* germanium-I, As–O defect pair (As(Ge)–O(i)), at the measured lattice, charge +1, C1 symmetry: DFT-PBEsol mean distance from O to 2 Ge neighbours (for the defect's O, 64-site cell, one k-point) 1.784 Å